* CaAgCuSi2(100) slab in No. 119, thickness t = 8.2 Å: r2SCAN meta-GGA density of electronic states g(E) within roughly 0.2 eV on either side of the Fermi level 0.319 states/eV per atom
* FePt5 in No. 189: HSE03 density of electronic states g(E) within roughly 0.2 eV on either side of the Fermi level 0.519 states/eV per atom, spin polarisation of the electronic states near the Fermi level -48.73 %, largest single-site spin moment (m_max) 3.780 μB